Computed values

- Pa2MgIr2 in P4/mbm: r²SCAN electronic density of states N(E_F) with SO coupling 1.07 per eV per atom
- Ti4CSb2N in P-3m1: r²SCAN Ti-3d N(E_F) per eV per Ti atom 0.73, C-2p N(E_F) per eV per C atom 0.075, Sb-5s N(E_F) per eV per Sb atom 0.019, Sb-5p N(E_F) per eV per Sb atom 0.35, N-2p N(E_F) per eV per N atom 0.058
- NaGeSe2 in P2/m: r²SCAN r2SCAN band gap before spin-orbit correction 0.59 eV
- Mg6RhCu5 in Cmmm: r²SCAN rhodium electric field gradient (V_zz) 1.33 ×10²¹ V/m², asymmetry parameter η of the Rh EFG tensor 0.37
- DyPdAl in Pnma: r²SCAN Dy-5d N(E_F) per eV per Dy atom 0.54, Pd-4d N(E_F) per eV per Pd atom 0.12, Al-3p N(E_F) per eV per Al atom 0.40
- CsScSn2F8 in P-1: HSE06 calculated E_gap 4.1 eV
- Ti3SeBr4Cl3 in P3: HSE06 highest Ti on-site moment magnitude within atom-centered spheres 0.82 μB
- Nb7Au in P4/mmm: r²SCAN volume-normalized absorption cross section of a small nanosphere in water (400–700 nm) 13 μm²/μm³, volume-normalized absorption cross section of a small nanosphere in water (700–1350 nm) 3.3 μm²/μm³
- Ba8Ni6N7 in C2/c: r²SCAN depth of the opposite-spin VBM below the overall VBM 0.04 eV, energy separation between the spin-up and spin-down conduction band minima 0.14 eV
- CaAu6In2 in C2/m: r²SCAN DOS at the Fermi level 0.24 per eV per atom
- InGaS2 in I4/mcm: HSE06 calculated E_gap 0.5 eV
- ZnSeO3 in P21/c: r²SCAN effective mass of electrons 1.10 m0
- KC3O5N4H in P-1: r²SCAN electron effective mass along a direction 12° from [1−10] 7.1 m0, electron effective mass along a direction 9° from [110] 21 m0
- AgPt2S4 in Fd-3m: r²SCAN electronic density of states N(E_F) with SO coupling 0.66 per eV per atom
- Sc3InSn2 in C2/c: r²SCAN formation energy from the elements -0.6 eV per atom
- CsRbH2Cl4 in I422: r2SCAN+rVV10 average volume per atom 27 A^3/atom